the aqueous cleavage of the Si-C bond of Si(OH)3-CH2OH (a cluster model of a low-k film, as made or after a plasma) by HF2⁻, 3 further explicit waters, etchant at 1 mol/L, associative path by DLPNO-CCSD(T)/CBS//B3LYP-D4 plus ωB97M-V/SMD solvation (remark: this method missed its lab check) -> G(reactant complex) − G(separated reactants) at 25 °C 27.6 kJ/mol, ΔG‡(TS1) vs. separated reactants (Si–F formation, 25 °C) 52.3 kJ/mol, Gibbs free energy change for forming the intermediate adduct from the separated reactants at 25 °C 22.3 kJ/mol, G_rel(TS2) at 25 °C (Si–C bond rupture and H transfer, separated reactants = 0) 135.9 kJ/mol, product-complex free energy at 25 °C, referenced to the free reactants -114.3 kJ/mol
amorphous oxide with a metal composition of In:Ga:Zn = 3:2:1, In atom (neighbours O at 2.16, 2.17, 2.18, 2.20, 2.22 and 2.31 Å; nearest metal Zn at 3.20 Å; 4.37 Å from the defect) at an O vacancy (charge +1; the missing O was bonded to 2 In and 1 Ga; nearest metals In at 1.8 Å, In at 2.1 Å, Ga at 2.3 Å, In at 3.0 Å and Ga at 3.4 Å) by LAK on r2SCAN geometries (remark: not checked against measurements; a learned potential made the glass; it may ionize in a larger cell; the isotropic part lacks core polarization; this form is never the stable one in HSE06) -> isotropic hyperfine parameter a for In-115 64.7 MHz, principal ¹¹⁵In hyperfine coupling constant of least magnitude 64.1 MHz, ¹¹⁵In hyperfine interaction along the principal axis of second-strongest coupling 64.5 MHz, largest-magnitude eigenvalue of the In-115 hyperfine matrix 65.5 MHz
amorphous In-Ga oxide (In:Ga = 1:1), O atom (bonded to 2 In and 1 Ga; 3.32 Å from the defect) at interstitial H (charge -1; as H on metal; nearest metals In at 1.8 Å, Ga at 2.7 Å, In at 2.8 Å, Ga at 2.9 Å and Ga at 3.1 Å) by DFT (r2SCAN) (remark: not checked against measurements; a learned potential made the glass; usually not the lowest form at this charge; without the cell's charged background, about 0.2 eV higher per unit of positive charge; with the core hole its sign may differ) -> initial-state O 1s core-level binding energy shift relative to the O average in the defect-free film -0.64 eV, O 1s binding energy shift in the initial-state approximation, relative to the same atom without the defect -0.02 eV
4H-silicon carbide, substitutional P on the Si site (P_Si), 4H polytype, quasicubic silicon site, +1 charge state, defect density 1 × 10²⁰ cm⁻³, without phonon-electron scattering, orientational average by PBEsol (partly with r2SCAN force constants) + T-matrix and Boltzmann transport (remark: the same calculation in r2SCAN missed its lab check on dopants that give free carriers; the defect's scattering is probably a little low) -> lattice thermal conductivity κL at 300 K for a boundary mean free path of 20 nm 31.0 W/(m K), lattice thermal conductivity κL at 300 K for a boundary mean free path of 100 nm 88.4 W/(m K), lattice thermal conductivity κL at 300 K for a boundary mean free path of 1000 nm 219 W/(m K)
cubic yttrium oxide, substitutional P on the Y site (P_Y), Wyckoff position 24d, 6 O neighbors, mean distance 2.28 Å, chemical potentials referenced to the elemental phases (Δμi = 0) by rev-vdW-DF2 with HSE06 band edges (remark: not checked against measurements) -> formation energy for EF in the middle of the band gap 5.56 eV, q minimizing the formation energy E_f(q) at EF = Eg/2 above the VBM 2 e
gas-phase reaction CH3F → CH2F + H by RPBE//PBE0-D3(BJ) (remark: not checked against measurements) -> ΔH_298K of reaction 394.8 kJ/mol
bare tetragonal W2N(001), of the β-Mo2N type, reaction H2 → H* + H* (on the surface's metal atoms), 1.46 nm² periodic slab model by r2SCAN+rVV10 (remark: the slab has a lower form) -> transition-state Bader charge of the reacting W atom 1.12 e
3C-SiC (F-43m) with In on 0.926% of the C sites (4.5×10²⁰ cm⁻³), periodic array of neutral dopants, at the undoped r2SCAN lattice, no spin-orbit coupling by LAK on r2SCAN geometries (remark: not checked against measurements) -> calculated band gap Eg of the undoped host 2.135 eV
amorphous oxide with a metal composition of In:Ga:Zn = 1:1:2, Zn atom (bonded to 4 O at 1.95 to 1.99 Å), melt-quench model no. 2, without defects by LAK on r2SCAN geometries (remark: such values missed their lab check; a learned potential made the glass) -> nuclear quadrupole coupling constant C_Q of ⁶⁷Zn -13.5 MHz
intermetallic Os2Al3 (space group I4/mmm), anti-site disordering, long-range order parameter 0.00, where 1 is ordered and 0 random, begun with parallel moments by r2SCAN on PBEsol geometries (remark: the lattice partly rebuilt itself on relaxing; a cell changed shape, which a film might not allow; this functional tends to overestimate metals' moments) -> DOS at EF 0.40 states/(eV atom), ΔE per atom with respect to the ideal crystal 0.345 eV per atom
SiBr3Cl adsorbed on Si-terminated TaSi2(10-12) by optB88-vdW//rev-vdW-DF2 (remark: the same calculation in rev-vdW-DF2 missed its lab check) -> adsorption energy (negative values indicate binding) -0.63 eV, reaction energy of formation from gaseous HCl, SiH4, HBr and H2 -3.75 eV
amorphous oxide with a metal composition of In:Ga:Zn = 1:1:4, Zn atom (bonded to 4 O; 3.47 Å from the defect) at an O vacancy (charge +2; the missing O was bonded to 1 In, 1 Ga and 1 Zn; nearest metals In at 2.2 Å, Zn at 2.3 Å, Ga at 2.8 Å, Zn at 3.1 Å and Zn at 3.4 Å) by LAK on r2SCAN geometries (remark: such values missed their lab check; a learned potential made the glass) -> nuclear quadrupole coupling constant C_Q of ⁶⁷Zn 25.7 MHz
H in an interstitial position at the (113) twin GB of C54 TiSi2, area per solute 0.72 nm², axis convention a < b < c by RPBE (remark: not checked against measurements; the fracture surfaces are metastable) -> ΔW_sep per solute atom (Rice-Wang), solute at the most stable site of either fracture surface, negative for embrittlement -0.74 eV
phosphosilicate glass (P/Si molar ratio 0.125, simulated as Si32P4O74), one H2O molecule, at one cell's limiting aperture, a ring window of 6 Si, 1 P and 7 O atoms, centered 2.32 Å from the closest atom of the undeformed glass, nearest contact H–O 2.05 Å by r2SCAN on r2SCAN+rVV10 geometries (remark: not checked against measurements; the glass is a bond-switching model; one of the path's saddles is unconfirmed, so the barrier may be too low) -> activation energy for permeation, from the gas phase to the top of the easiest path through the glass 0.20 eV, activation energy for diffusion, from the most stable site to the top of the easiest path through the glass 0.60 eV
cleavage of the Si–Ge bond by HF in water for the SiF3-GeH3 cluster model of SiGe, explicit solvation by 3 further H2O, 1 mol dm⁻³ etchant, by an associative mechanism by PBE0-D3(BJ)/SMD//B3LYP-D4 (remark: this method missed its lab check) -> G(reactant complex) − G(separated reactants) at 25 °C 35.2 kJ/mol, Gibbs energy change at 25 °C on going from the separated reactants to transition state 1 (Si-F formation accompanied by 2 H transfers) 38.2 kJ/mol, free energy of intermediate 1 (adduct) at 25 °C with respect to the separated reactants 9.7 kJ/mol, ΔG of TS2 vs. separated reactants (Si–Ge cleavage, 25 °C) 92.6 kJ/mol, G_rel of intermediate 2 after bond scission and attachment of a new group to the center (25 °C, reference: separated reactants) 75.4 kJ/mol, free energy of TS3 with respect to the isolated reactants at 25 °C for Si–O bond formation with 2 hydrogen transfers 78.5 kJ/mol
scandium–cobalt neutral-atom pair in isolation, state: lowest found, energy reference: free atoms by scalar-relativistic PBE0 (remark: not checked against measurements) -> energy relative to the separated atoms at R = 0.2 Å 10563.0 eV, energy relative to the separated atoms at R = 0.25 Å 6485.1 eV, energy relative to the separated atoms at R = 0.3 Å 4152.0 eV, energy relative to the separated atoms at R = 0.35 Å 2786.1 eV, energy relative to the separated atoms at R = 0.4 Å 1957.9 eV, energy relative to the separated atoms at R = 0.45 Å 1428.5 eV
indium arsenide (space group F-43m), Tl replacing In at the coherent twin interface with (111) twin plane, ortho-twin, in the 0 charge state by DFT (r2SCAN) (remark: not checked against measurements) -> E_seg at the site nearest the fault plane, negative for binding -0.003 eV, change in fault energy per 1% of sites, estimated for a dilute random solid solution 0.1 mJ/m²
clean Ge-terminated Si(001)-(2×1), reaction Sb (second layer) + Ge (top layer) → Sb (top layer) + Ge (second layer) (direct exchange between the top two layers; the two bonded atoms swap places directly, with no adatom or vacancy to help), 2.36 nm² simulation cell by rev-vdW-DF2//r2SCAN+rVV10 (remark: not checked against measurements) -> energy of the products relative to the reactants -0.53 eV, best-site reaction energy to the product, among the sites sampled -0.68 eV
the gas-phase dissociation TiCl2Br⁻ → TiClBr + Cl⁻ by ωB97M-V//ωB97X-D3(BJ) (remark: not checked against measurements) -> dissociation energy at 0 K 3.04 eV
substitutional Al on the W site in amorphous W50Si20N30, mean value over the sites sampled by DFT (r2SCAN) (remark: not checked against measurements; a learned potential made the glass) -> substitution energy with bulk Al and bulk W as reference states -0.37 eV
slab model of the monoclinic Hf0.5Zr0.5O2 (-111) surface (P21/c, free-standing, 6 cation layers), Hf and Zr in alternate planes, bare, doped with 2 Y for Hf and 1 O vacancy per 44 Å² cell, dopants in the middle layers by one-shot HSE06 on r2SCAN+rVV10 orbitals and geometries (remark: not checked against measurements; the k-mesh can miss a band edge) -> ionisation energy on the higher-vacuum-level side 7.64 eV, IP (surface with the lower vacuum level) 7.22 eV, electron affinity (E_vac − EC), higher-E_vac face 2.98 eV, electron affinity Eea of the termination with the lower vacuum energy 2.57 eV, calculated energy band gap (counting any surface states) 4.7 eV
helium–mercury neutral-atom pair in isolation, state: lowest found, energy reference: free atoms by scalar-relativistic PBE0 (remark: not checked against measurements) -> energy relative to the separated atoms at R = 0.1 Å 9735.3 eV, energy relative to the separated atoms at R = 0.125 Å 6629.8 eV, energy relative to the separated atoms at R = 0.15 Å 4715.0 eV, energy relative to the separated atoms at R = 0.2 Å 2616.2 eV, energy relative to the separated atoms at R = 0.25 Å 1610.1 eV, energy relative to the separated atoms at R = 0.3 Å 1065.9 eV
breakdown of CHCHC(CCH)CHC already adsorbed on ruthenium (10-15) into CHCC(CH)CHC* and CH* by harmonic transition-state theory on r2SCAN+rVV10//rev-vdW-DF2 (remark: the same calculation in rev-vdW-DF2 missed its lab check on barriers) -> log10 of the forward rate constant in s⁻¹ at 200 °C 1.7, log10 of the forward rate constant in s⁻¹ at 300 °C 3.7, log10 of the forward rate constant in s⁻¹ at 400 °C 5.2, base-10 logarithm of the per-site reverse rate constant in s⁻¹ at 300 °C and unit coverages 1.3
SiCl3CH2CHCH2* on Si-terminated PtSi(011) (setting with b < a < c) by r2SCAN+rVV10//rev-vdW-DF2 (remark: the same calculation in rev-vdW-DF2 missed its lab check) -> adsorption energy (negative values indicate binding) -2.12 eV, reaction energy of formation from gaseous CH4, SiH4, HCl and H2 -1.46 eV